Computed values

Calculations on an O vacancy defect (Vac_O) in alpha-lithium orthoborate (Wyck. 4e, frac. coords [0.47, 0.14, 0.4]) with r2SCAN with HSE06 band edges yield an emission FWHM at 300 K for electron capture in charge state +1 of 0.92 eV.